Simulation summary

Within r2SCAN, P-site Ge (Ge_P) in tetragonal Ga2PSb [I-42d] (1 in 10) is found to have a unit-cell edge length a of 5.808 Å, a lattice parameter c of 11.52 Å, an average distance from the dopant site to its 4 nearest neighbors of 2.426 Å and a relative change in volume per atom of 0.644 %.
Ba-site La (La_Ba) in monoclinic BaSbAs [P2_1/m] (1 in 8) was studied in r2SCAN, where its unit-cell edge length a equals 4.660 Å, its cell length b equals 4.329 Å, its lattice parameter c equals 9.737 Å, its average distance from the dopant site to its 10 nearest neighbors equals 3.412 Å and its relative change in volume per atom equals -2.465 %.
Within r2SCAN, monoclinic Fe4La3CaO12 [Pm] is found to have a unit-cell edge length a of 5.501 Å, a cell length b of 7.783 Å and a lattice parameter c of 5.520 Å.
Within PBEsol, RuCo3Ge3Si [R3] is found to have a unit-cell edge length a of 6.539 Å and a lattice parameter c of 7.941 Å.
orthorhombic Ga6In2As3Sb5 [Fmm2] was studied in r2SCAN, where its unit-cell edge length a equals 8.578 Å, its cell length b equals 17.18 Å and its lattice parameter c equals 12.13 Å.
Si-site Cu (Cu_Si) in tetragonal Ni6SiSb [P4/mmm] (1 in 4) was studied in r2SCAN, where its unit-cell edge length a equals 3.603 Å, its lattice parameter c equals 7.089 Å, its average distance from the dopant site to its 12 nearest neighbors equals 2.508 Å and its relative change in volume per atom equals 0.156 %.
Within PBEsol, tetragonal IrThSi3 [I4mm] (under -2% of biaxial strain in the (001) plane (on the ordered crystal's own axes)) is found to have a unit-cell edge length a of 4.152 Å and a lattice parameter c of 9.839 Å.
Within r2SCAN, tetragonal CuScMg2 [I4/mmm] is found to have a unit-cell edge length a of 4.469 Å, a lattice parameter c of 15.64 Å, a theoretical density of 3.340 g/cm^3, an average nearest-neighbor distance ⟨dNN⟩ of 2.836 Å and a shortest nearest-neighbor distance of 2.715 Å.
Within r2SCAN, orthorhombic Ga3Cu2Sc3 [Cmcm] is found to have a unit-cell edge length a of 4.116 Å, a cell length b of 9.876 Å and a lattice parameter c of 13.60 Å.
Within r2SCAN, Ag-site Mg (Mg_Ag) (site 3 of 4) in orthorhombic WAg2O4 [Pnnm] (1 in 16) is found to have a unit-cell edge length a of 6.219 Å, a cell length b of 10.11 Å, a lattice parameter c of 11.85 Å, an average distance from the dopant site to its 2 nearest neighbors of 2.021 Å and a relative change in volume per atom of -1.618 %.
Within r2SCAN, Rh-site Cd (Cd_Rh) in A15 RhNb3 (25% Cd) is found to have a unit-cell edge length a of 5.177 Å, an average distance from the dopant site to its 12 nearest neighbors of 2.942 Å and a relative change in volume per atom of 1.834 %.
A two-dimensional crystal of Ni2Se3S was studied in r2SCAN, where its unit-cell edge length a equals 3.446 Å, its cell length b equals 11.93 Å and its thickness excluding van der Waals radii equals 2.794 Å.